First-principles data

PBEsol gives ordered Mg0.5Zn0.5Se0.25Te0.75 (P-4m2) a theoretical E_g^dir of 1.579 eV.